DFT results

At the LAK on r²SCAN geometries level, an O atom (bonded to 1 In, 1 Ga and 1 Zn; 3.51 Å from the defect) at interstitial H (charge -1; as H on metal; nearest metals Zn at 1.6 Å, Zn at 1.8 Å, Ga at 3.0 Å, Zn at 3.4 Å and Zn at 3.4 Å) in amorphous InGaZnO4 (cooled at 3 K/ps) (remark: such values missed their lab check; a learned potential made the glass; usually not the lowest form at this charge; includes a lasting rearrangement of the glass) shows a C_Q (e²qQ/h) of ¹⁷O of 3.31 MHz.